First-principles data

r²SCAN predicts that YCs3F6 (Fm-3m) has an average electron effective mass of 0.48 m₀.